Computed values

PET-MAD-S 1.6+D3(BJ) (machine-learned potential) predicts that a 2D sheet of S7 Se1 Sn4 (remark: doubtful: the cell and its end members may not have kept one structure) has an enthalpy of mixing from the two-dimensional end members SnS2 and SnSe2 of the same structure type of 2.792 meV atom⁻¹.